DFT results

When AuGaSe2 in P3m1 is calculated with DFT (PBE), the E_form is -0.24 eV/atom.